Calculated properties

With DFT (r2SCAN), we obtain for Re$_2$BeSi$_3$ (I4/mmm) a G of 207 GPa and a modulus of elasticity in tension of 486 GPa. Calculations on RhSn2 (I4/mcm) with DFT (r2SCAN) yield a G of 55 GPa and a modulus of elasticity in tension of 143 GPa.